Computed values

Calculations on an O atom (bonded to 2 Ga and 1 Zn; 2.89 Å from the defect) at an O vacancy (charge 0; the missing O was bonded to 1 In and 2 Ga; nearest metals Ga at 1.4 Å, Ga at 1.5 Å, In at 3.3 Å, In at 3.4 Å and Ga at 3.5 Å) in a-InGaZnO (In:Ga:Zn = 1:2:1) with r2SCAN (remark: not checked against measurements; a learned potential made the glass; includes a lasting rearrangement of the glass; with the core hole its sign may differ) yield an initial-state O 1s binding-energy shift (relative to its element's mean in the defect-free film) of -0.40 eV and an initial-state O 1s binding-energy shift (relative to the same atom without the defect) of -0.06 eV.
With r2SCAN, we obtain for an O atom (bonded to 3 Ga; 3.38 Å from the defect) at an O vacancy (charge 0; the missing O was bonded to 4 Ga; nearest metals Ga at 1.5 Å, Ga at 2.0 Å, Ga at 2.3 Å, Ga at 2.4 Å and Ga at 3.3 Å) in amorphous In-Ga oxide (In:Ga = 1:5) (remark: not checked against measurements; a learned potential made the glass; with the core hole its sign may differ) an initial-state O 1s binding-energy shift (relative to its element's mean in the defect-free film) of 0.19 eV and an initial-state O 1s binding-energy shift (relative to the same atom without the defect) of -0.36 eV.
With r2SCAN, we obtain for an O atom (neighbours Ga at 1.90 Å (which has 3 O), Zn at 1.91 Å (4 O), In at 2.12 Å (5 O); 2.48 Å from the defect) at an O vacancy holding one H (charge -1; as H on metal; the missing O was bonded to 1 In, 1 Ga and 1 Zn; nearest metals Ga at 1.5 Å, In at 1.8 Å, Zn at 2.1 Å, In at 3.6 Å and In at 3.6 Å) in a-InGaZnO (In:Ga:Zn = 2:1:1) (remark: not checked against measurements; a learned potential made the glass; it may ionize in a larger cell; metals trap two of the electrons, and in HSE06 such forms are almost never as stable as charge +1; without the cell's charged background, about 0.2 eV higher per unit of positive charge; with the core hole its sign may differ) an initial-state O 1s binding-energy shift (relative to its element's mean in the defect-free film) of -0.54 eV and an initial-state O 1s binding-energy shift (relative to the same atom without the defect) of -0.48 eV.
Calculations on an O atom (bonded to 2 In and 2 Zn; 2.56 Å from the defect) at an O vacancy holding one H (charge -1; as H on metal; the missing O was bonded to 1 In and 2 Zn; nearest metals Zn at 1.6 Å, Zn at 1.8 Å, In at 1.8 Å, Zn at 2.8 Å and In at 2.9 Å) in a-InGaZnO (In:Ga:Zn = 1:1:4) with r2SCAN (remark: not checked against measurements; a learned potential made the glass; metals trap two of the electrons, and in HSE06 such forms are almost never as stable as charge +1; without the cell's charged background, about 0.2 eV higher per unit of positive charge; with the core hole its sign may differ) yield an initial-state O 1s binding-energy shift (relative to its element's mean in the defect-free film) of 0.13 eV and an initial-state O 1s binding-energy shift (relative to the same atom without the defect) of -0.30 eV.
With r2SCAN, we obtain for an O atom (bonded to 4 Ga; 3.91 Å from the defect) at an O vacancy holding two H (charge +2; as one H on metal and a hydroxyl; the missing O was bonded to 2 Ga and 1 Zn; nearest metals Ga at 1.9 Å, Ga at 2.2 Å, Zn at 2.6 Å, Ga at 3.0 Å and Ga at 3.6 Å) in a-InGaZnO (In:Ga:Zn = 1:4:1) (remark: not checked against measurements; a learned potential made the glass; without the cell's charged background, about 0.2 eV higher per unit of positive charge; with the core hole its sign may differ) an initial-state O 1s binding-energy shift (relative to its element's mean in the defect-free film) of 1.01 eV and an initial-state O 1s binding-energy shift (relative to the same atom without the defect) of 0.23 eV.
Calculations on an O atom (bonded to 1 Ga and 3 Zn; 2.64 Å from the defect) at an O vacancy (charge +2; the missing O was bonded to 4 Zn; nearest metals Zn at 2.1 Å, Zn at 2.4 Å, Zn at 2.5 Å, Zn at 2.5 Å and Zn at 3.0 Å) in a-GaZnO (Ga:Zn = 1:5) with r2SCAN (remark: not checked against measurements; a learned potential made the glass; without the cell's charged background, about 0.2 eV higher per unit of positive charge; with the core hole its sign may differ) yield an initial-state O 1s binding-energy shift (relative to its element's mean in the defect-free film) of 0.53 eV and an initial-state O 1s binding-energy shift (relative to the same atom without the defect) of 0.66 eV.
Calculations on an O atom (bonded to 1 In and 2 Ga; 2.53 Å from the defect) at an O vacancy (charge +2; the missing O was bonded to 3 In and 1 Ga; nearest metals Ga at 1.8 Å, In at 2.1 Å, In at 2.1 Å, In at 2.6 Å and Ga at 3.8 Å) in a-InGaO (In:Ga = 2:1) with r2SCAN (remark: not checked against measurements; a learned potential made the glass; includes a lasting rearrangement of the glass; without the cell's charged background, about 0.2 eV higher per unit of positive charge; with the core hole its sign may differ) yield an initial-state O 1s binding-energy shift (relative to its element's mean in the defect-free film) of 0.22 eV and an initial-state O 1s binding-energy shift (relative to the same atom without the defect) of 0.34 eV.
With r2SCAN, we obtain for an O atom (bonded to 3 In and 1 Zn; 2.82 Å from the defect) at an O vacancy (charge +2; the missing O was bonded to 1 In, 2 Ga and 1 Zn; nearest metals Zn at 2.2 Å, Ga at 2.3 Å, Ga at 2.4 Å, In at 2.5 Å and Zn at 3.4 Å) in a-InGaZnO (In:Ga:Zn = 3:1:2) (remark: not checked against measurements; a learned potential made the glass; without the cell's charged background, about 0.2 eV higher per unit of positive charge; with the core hole its sign may differ) an initial-state O 1s binding-energy shift (relative to its element's mean in the defect-free film) of 0.40 eV and an initial-state O 1s binding-energy shift (relative to the same atom without the defect) of 0.18 eV.
With r2SCAN, we obtain for an O atom (bonded to 1 In, 1 Ga and 1 Zn; 2.58 Å from the defect) at interstitial H (charge -1; as a hydroxyl; nearest metals Ga at 2.3 Å, Zn at 2.4 Å, Zn at 2.5 Å, Zn at 2.6 Å and In at 2.6 Å) in non-crystalline InGaZnO₄ formed by cooling at 3 kelvin per picosecond (remark: not checked against measurements; a learned potential made the glass; it may ionize in a larger cell; metals trap two of the electrons, and in HSE06 such forms are almost never as stable as charge +1; without the cell's charged background, about 0.2 eV higher per unit of positive charge; with the core hole its sign may differ) an initial-state O 1s binding-energy shift (relative to its element's mean in the defect-free film) of -0.24 eV and an initial-state O 1s binding-energy shift (relative to the same atom without the defect) of 0.05 eV.
With r2SCAN, we obtain for an O atom (bonded to 3 In; 2.79 Å from the defect) at an O vacancy holding two H (charge +2; as one H on metal and a hydroxyl; the missing O was bonded to 4 In; nearest metals In at 2.1 Å, In at 2.3 Å, In at 2.5 Å, In at 2.6 Å and Ga at 3.3 Å) in a-InGaZnO (In:Ga:Zn = 4:1:1) (remark: not checked against measurements; a learned potential made the glass; without the cell's charged background, about 0.2 eV higher per unit of positive charge; with the core hole its sign may differ) an initial-state O 1s binding-energy shift (relative to its element's mean in the defect-free film) of -0.09 eV and an initial-state O 1s binding-energy shift (relative to the same atom without the defect) of 0.60 eV.
With r2SCAN, we obtain for an O atom (bonded to 3 In; 3.41 Å from the defect) at an O vacancy (charge +2; the missing O was bonded to 2 Ga; nearest metals Ga at 2.2 Å, Ga at 2.7 Å, Ga at 2.9 Å, In at 3.4 Å and In at 3.5 Å) in a-InGaO (In:Ga = 1:2) (remark: not checked against measurements; a learned potential made the glass; without the cell's charged background, about 0.2 eV higher per unit of positive charge; with the core hole its sign may differ) an initial-state O 1s binding-energy shift (relative to its element's mean in the defect-free film) of -0.39 eV and an initial-state O 1s binding-energy shift (relative to the same atom without the defect) of 0.04 eV.
With r2SCAN, we obtain for an O atom (bonded to 2 In and 1 Ga; 2.81 Å from the defect) at an O vacancy holding two H (charge +2; as one H on metal and a hydroxyl; the missing O was bonded to 1 In, 2 Ga and 1 Zn; nearest metals Ga at 1.8 Å, Ga at 2.3 Å, In at 2.4 Å, Zn at 2.8 Å and Ga at 3.4 Å) in a-InGaZnO (In:Ga:Zn = 2:3:1) (remark: not checked against measurements; a learned potential made the glass; without the cell's charged background, about 0.2 eV higher per unit of positive charge; with the core hole its sign may differ) an initial-state O 1s binding-energy shift (relative to its element's mean in the defect-free film) of 0.06 eV and an initial-state O 1s binding-energy shift (relative to the same atom without the defect) of 0.10 eV.
With r2SCAN, we obtain for an O atom (bonded to 3 In and 1 Zn; 3.31 Å from the defect) at an O vacancy holding one H (charge -1; as H on metal; the missing O was bonded to 1 In and 2 Zn; nearest metals Zn at 1.2 Å, In at 1.8 Å, Zn at 2.0 Å, Zn at 3.2 Å and Zn at 3.3 Å) in a-InGaZnO (In:Ga:Zn = 2:1:3) (remark: not checked against measurements; a learned potential made the glass; it may ionize in a larger cell; metals trap two of the electrons, and in HSE06 such forms are almost never as stable as charge +1; without the cell's charged background, about 0.2 eV higher per unit of positive charge; with the core hole its sign may differ) an initial-state O 1s binding-energy shift (relative to its element's mean in the defect-free film) of -0.48 eV and an initial-state O 1s binding-energy shift (relative to the same atom without the defect) of -0.33 eV.
With r2SCAN, we obtain for an O atom (bonded to 2 In and 2 Zn; 2.64 Å from the defect) at an O vacancy (charge +2; the missing O was bonded to 1 In and 3 Zn; nearest metals In at 1.9 Å, Zn at 2.2 Å, Zn at 2.6 Å, Zn at 3.0 Å and Zn at 3.3 Å) in a-InZnO (In:Zn = 1:1) (remark: not checked against measurements; a learned potential made the glass; includes a lasting rearrangement of the glass; without the cell's charged background, about 0.2 eV higher per unit of positive charge; with the core hole its sign may differ) an initial-state O 1s binding-energy shift (relative to its element's mean in the defect-free film) of 0.27 eV and an initial-state O 1s binding-energy shift (relative to the same atom without the defect) of 0.53 eV.
With r2SCAN, we obtain for an O atom (bonded to 1 In, 1 Ga and 1 Zn; 3.98 Å from the defect) at an O vacancy (charge +2; the missing O was bonded to 3 In and 1 Zn; nearest metals In at 2.0 Å, Zn at 2.2 Å, In at 2.2 Å, In at 2.9 Å and Zn at 3.1 Å) in amorphous In-Ga-Zn oxide (In:Ga:Zn = 10:1:1) (remark: not checked against measurements; a learned potential made the glass; includes a lasting rearrangement of the glass; without the cell's charged background, about 0.2 eV higher per unit of positive charge; with the core hole its sign may differ) an initial-state O 1s binding-energy shift (relative to its element's mean in the defect-free film) of 0.17 eV and an initial-state O 1s binding-energy shift (relative to the same atom without the defect) of 0.28 eV.
With r2SCAN, we obtain for an O atom (bonded to 3 In and 1 Zn; 3.81 Å from the defect) at interstitial H (charge +1; as a hydroxyl; nearest metals Zn at 2.4 Å, In at 2.6 Å, In at 2.8 Å, In at 2.9 Å and In at 3.0 Å) in a-InZnO (In:Zn = 2:1) (remark: not checked against measurements; a learned potential made the glass; the structure isn't a minimum in HSE06; without the cell's charged background, about 0.2 eV higher per unit of positive charge; with the core hole its sign may differ) an initial-state O 1s binding-energy shift (relative to its element's mean in the defect-free film) of -0.24 eV and an initial-state O 1s binding-energy shift (relative to the same atom without the defect) of 0.03 eV.
Calculations on an O atom (bonded to 1 In and 2 Ga; 2.55 Å from the defect) at an O vacancy holding one H (charge +1; as H on metal; the missing O was bonded to 2 In and 2 Ga; nearest metals Ga at 1.9 Å, In at 2.3 Å, Ga at 2.4 Å, In at 2.5 Å and Ga at 3.4 Å) in amorphous In-Ga oxide (In:Ga = 3:1) with r2SCAN (remark: not checked against measurements; a learned potential made the glass; the structure isn't a minimum in HSE06; includes a lasting rearrangement of the glass; without the cell's charged background, about 0.2 eV higher per unit of positive charge; with the core hole its sign may differ) yield an initial-state O 1s binding-energy shift (relative to its element's mean in the defect-free film) of 0.49 eV and an initial-state O 1s binding-energy shift (relative to the same atom without the defect) of 0.34 eV.
With r2SCAN, we obtain for an O atom (bonded to 3 Ga; 3.84 Å from the defect) at an O vacancy (charge 0; the missing O was bonded to 1 Ga and 2 Zn; nearest metals Ga at 1.5 Å, Zn at 1.6 Å, Zn at 2.5 Å, Ga at 3.2 Å and Ga at 3.5 Å) in a-GaZnO (Ga:Zn = 5:1) (remark: not checked against measurements; a learned potential made the glass; with the core hole its sign may differ) an initial-state O 1s binding-energy shift (relative to its element's mean in the defect-free film) of -0.45 eV and an initial-state O 1s binding-energy shift (relative to the same atom without the defect) of 0.03 eV.
With r2SCAN, we obtain for an O atom (bonded to 4 Zn; 3.17 Å from the defect) at an O vacancy holding one H (charge -1; as H on metal; the missing O was bonded to 4 Zn; nearest metals Zn at 1.7 Å, Zn at 1.8 Å, Zn at 1.9 Å, Zn at 2.1 Å and Zn at 3.2 Å) in amorphous In-Zn oxide (In:Zn = 1:5) (remark: not checked against measurements; a learned potential made the glass; it may ionize in a larger cell; metals trap two of the electrons, and in HSE06 such forms are almost never as stable as charge +1; without the cell's charged background, about 0.2 eV higher per unit of positive charge; with the core hole its sign may differ) an initial-state O 1s binding-energy shift (relative to its element's mean in the defect-free film) of 0.32 eV and an initial-state O 1s binding-energy shift (relative to the same atom without the defect) of 0.01 eV.
Calculations on an O atom (bonded to 1 In, 1 Ga and 1 Zn; 2.94 Å from the defect) at interstitial H (charge -1; as H on metal; nearest metals Zn at 1.7 Å, Zn at 1.7 Å, Zn at 3.1 Å, Zn at 3.1 Å and Zn at 3.3 Å) in a-InGaZnO (In:Ga:Zn = 1:3:6) with r2SCAN (remark: not checked against measurements; a learned potential made the glass; usually not the lowest form at this charge; without the cell's charged background, about 0.2 eV higher per unit of positive charge; with the core hole its sign may differ) yield an initial-state O 1s binding-energy shift (relative to its element's mean in the defect-free film) of -0.38 eV and an initial-state O 1s binding-energy shift (relative to the same atom without the defect) of -0.02 eV.
Calculations on an O atom (bonded to 3 Ga; 3.32 Å from the defect) at an O vacancy holding one H (charge +1; as H on metal; the missing O was bonded to 2 Ga and 2 Zn; nearest metals Ga at 2.2 Å, Zn at 2.4 Å, Ga at 2.4 Å, Zn at 2.6 Å and Ga at 3.5 Å) in a-GaZnO (Ga:Zn = 2:1) with r2SCAN (remark: not checked against measurements; a learned potential made the glass; without the cell's charged background, about 0.2 eV higher per unit of positive charge; with the core hole its sign may differ) yield an initial-state O 1s binding-energy shift (relative to its element's mean in the defect-free film) of 0.14 eV and an initial-state O 1s binding-energy shift (relative to the same atom without the defect) of -0.93 eV.
Calculations on an O atom (bonded to 4 Zn; 3.25 Å from the defect) at interstitial H (charge +1; as a hydroxyl; nearest metals Ga at 2.4 Å, Zn at 2.5 Å, Zn at 2.6 Å, Zn at 2.8 Å and Ga at 2.9 Å) in a-GaZnO (Ga:Zn = 1:2) with r2SCAN (remark: not checked against measurements; a learned potential made the glass; includes a lasting rearrangement of the glass; without the cell's charged background, about 0.2 eV higher per unit of positive charge; with the core hole its sign may differ) yield an initial-state O 1s binding-energy shift (relative to its element's mean in the defect-free film) of 0.01 eV and an initial-state O 1s binding-energy shift (relative to the same atom without the defect) of -0.04 eV.
With r2SCAN, we obtain for an O atom (bonded to 2 In and 2 Zn; 2.80 Å from the defect) at an O vacancy with one H 2.7 Å away (charge -1; as H on metal; the missing O was bonded to 1 In and 3 Zn; the metals nearest to the vacant site are Zn at 1.6 Å, Zn at 1.8 Å, In at 2.0 Å, Zn at 2.2 Å and Zn at 3.1 Å) in a-InGaZnO (In:Ga:Zn = 5:1:6) (remark: not checked against measurements; a learned potential made the glass; it may ionize in a larger cell; metals trap two of the electrons, and in HSE06 such forms are almost never as stable as charge +1; without the cell's charged background, about 0.2 eV higher per unit of positive charge; with the core hole its sign may differ) an initial-state O 1s binding-energy shift (relative to its element's mean in the defect-free film) of 0.05 eV and an initial-state O 1s binding-energy shift (relative to the same atom without the defect) of 0.41 eV.
Calculations on an O atom (bonded to 1 In, 1 Ga and 2 Zn; 3.28 Å from the defect) at an O vacancy holding two H (charge 0; as two H on metals; the missing O was bonded to 2 In and 2 Zn; nearest metals In at 2.1 Å, Zn at 2.3 Å, In at 2.4 Å, Zn at 2.6 Å and Zn at 3.7 Å) in a-InGaZnO (In:Ga:Zn = 5:1:3) with r2SCAN (remark: not checked against measurements; a learned potential made the glass; with the core hole its sign may differ) yield an initial-state O 1s binding-energy shift (relative to its element's mean in the defect-free film) of -0.01 eV and an initial-state O 1s binding-energy shift (relative to the same atom without the defect) of 0.21 eV.